First-principles data

| formula | symmetry | system | functional | remark | result |
|---|---|---|---|---|---|
| Ca$_2$SnO$_4$ | Pbam | Ca vacancy hopping, ion charge: 2, path: the easiest that leads in all three directions | r2SCAN on a learned potential's paths | - | E$_m$ (3D) 2.03 eV |
| 4H-SiC | P63mc | vacancy of Si next to interstitial F | HSE06 | v_Si–F_i can rearrange into a lower defect; another spin is within 0.1 eV | spin magnetic moment in the 0 charge state 1 μB; spin magnetic moment in the -1 charge state 2 μB |
| SrCaMo$_2$O$_8$ (101) surface | I-4m2 | outermost layer Ca, subsurface 2 O, from the bulk band edges | r2SCAN | - | EA 2.46 eV |
| Mg$_4$TiN$_4$ | P-1 | Al incorporated on the Ti sublattice (AlTi), optimal growth conditions for forming the defect | r2SCAN with HSE06 band edges | further charges may be stable | defect formation energy at the valence band maximum (q = 0) 1.38 eV; defect formation energy at the valence band maximum (q = -1) 2.31 eV |
| zinc-blende SiGe | - | Sb–Ga complex (SbSi–GaSi), ordered alloy phase | HSE06 | - | complex binding energy for Fermi level at the valence band maximum (isolated defects minus complex) 0.29 eV; complex binding energy for Fermi level in the middle of the gap (isolated defects minus complex) 0.29 eV; complex binding energy for Fermi level at the conduction band minimum (isolated defects minus complex) 0.29 eV; complex binding energy for neutral pair from neutral constituents (isolated defects minus complex) 1.38 eV |
| MoO3 | Pna21 | interstitial Li, in the growth that favours it most | r2SCAN with HSE06 band edges | - | defect formation energy at the valence band maximum (q = +1) -2.06 eV; defect formation energy at the valence band maximum (q = 0) 1.00 eV |
| eta-MgZn$_2$ (0001) surface | - | outermost layer 3 Zn, subsurface Mg and, on the other side, outermost layer Mg, subsurface Zn | r2SCAN | - | surface energy averaged over both terminations 1.01 J m-2; mean surface stress (f$_{xx}$ + f$_{yy}$)/2 (tension positive) 2.0 N/m |
| Ba$_{12}$Cl$_5$F$_{19}$ (11-20) surface | P-62m | outermost layer 2 F, subsurface 2 Cl, from the bulk band edges | r2SCAN | - | valence band maximum below the vacuum level 7.46 eV |